Computed values

DFT-HSE06 run on tetragonal Cu1 In1 Se8 Ti4 (I4̄m2), neutral vacant selenium site (next to 1 In and 3 Ti), supercell size: 28 atoms finished: density of states N(E) averaged over approximately EF ± 0.4 eV = 0.034 states/eV per atom, spin polarization ratio near the Fermi energy = 89.70 %, M_tot per cell = 8 Bohr magnetons, maximum local spin moment = 0.925 Bohr magnetons
DFT-PBEsol run on orthorhombic Ce1 Pt1 Zn1 (Pnma) finished: density of states N(E) averaged over approximately EF ± 0.4 eV = 2.979 states/eV per atom, maximum local spin moment = 0.009 Bohr magnetons, spin polarization ratio near the Fermi energy = 6.52 %
DFT-PBEsol run on trigonal Al6 Co1 Cu2 Rh1 (P3m1), neutral cobalt on the aluminum site (next to 6 Al, 4 Cu and 1 Rh), supercell size: 30 atoms finished: density of states N(E) averaged over approximately EF ± 0.4 eV = 0.474 states/eV per atom, spin polarization ratio near the Fermi energy = -12.20 %, M_tot per cell = 1.61 Bohr magnetons, maximum local spin moment = 1.348 Bohr magnetons
DFT-PBEsol run on rhombohedral C1 Y5 (R3̄m), neutral vacant carbon site, supercell size: 24 atoms finished: density of states N(E) averaged over approximately EF ± 0.4 eV = 1.293 states/eV per atom
DFT (LDA) run on trigonal C1 Mo1 N1 Ta1 (P3m1), carbon-site boron (site 2 of 2), doped with 25% boron finished: density of states N(E) averaged over approximately EF ± 0.4 eV = 0.459 states/eV per atom
DFT-PBEsol run on tetragonal In4 Mg1 Pt1 (I4/mcm) finished: density of states N(E) averaged over approximately EF ± 0.4 eV = 0.382 states/eV per atom
DFT (LDA) run on Sc8Sn4S15N (I4/mmm) (remark: doubtful: the average over energy may be far from the value at the Fermi level itself, and can even change the other way) finished: density of states N(E) averaged over approximately EF ± 0.4 eV = 0.292 states/eV per atom
SOGGA run on tetragonal Hf1 N6 Ti5 (P4/mmm) finished: density of states N(E) averaged over approximately EF ± 0.4 eV = 0.409 states/eV per atom